Calculated properties

Al₄CuNiPtCo [No. 107] was studied in r2SCAN, where its mean density of states in a window of roughly ±0.4 eV centred on EF equals 0.238 states/eV per atom, its electron spin polarization in an energy window around EF equals 11.89 %, its maximum local spin moment equals 1.301 μB and its enthalpy of mixing ΔH_mix from the P4mm end members Co₂NiCuAl₄ and Pt₂NiCuAl₄ equals -32.92 meV atom⁻¹.
A neutral Al vacancy (site 5 of 5) in Ni2Al9 [P21/c] (44-atom cell) was studied in r2SCAN, where its mean density of states in a window of roughly ±0.4 eV centred on EF equals 0.294 states/eV per atom.
A Fe-for-In substitution in InPd₃ [No. 221] (1 of 8 replaced) was studied in HISS, where its mean density of states in a window of roughly ±0.4 eV centred on EF equals 0.440 states/eV per atom, its electron spin polarization in an energy window around EF equals -10.48 %, its total magnetic moment per cell equals 4.075 μB and its maximum local spin moment equals 3.974 μB.
Within r2SCAN, the neutral Pd vacancy (10-fold site) in BiPd₇As₂ [No. 69] (cell size N_atoms = 30) is found to have a mean density of states in a window of roughly ±0.4 eV centred on EF of 0.456 states/eV per atom.
Within r2SCAN, CoRh₂Cr [No. 139] is found to have a mean density of states in a window of roughly ±0.4 eV centred on EF of 1.140 states/eV per atom, an electron spin polarization in an energy window around EF of -1.94 % and a maximum local spin moment of 2.669 μB.
Within r2SCAN, Pd₈Fe [No. 139] is found to have a mean density of states in a window of roughly ±0.4 eV centred on EF of 0.841 states/eV per atom, an electron spin polarization in an energy window around EF of -29.73 % and a maximum local spin moment of 3.516 μB.
An Al-for-Pt substitution (site 5 of 5) in CuPt₁₄Ta [No. 123] (doped with 7.14% aluminum) was studied in MN15-L, where its mean density of states in a window of roughly ±0.4 eV centred on EF equals 0.735 states/eV per atom.
A Zr-for-Ti substitution (next to 4 Co, 6 Ti and 4 W) in Co₃WTi₄ [No. 123] (1 of 16 replaced) was studied in r2SCAN, where its mean density of states in a window of roughly ±0.4 eV centred on EF equals 0.966 states/eV per atom.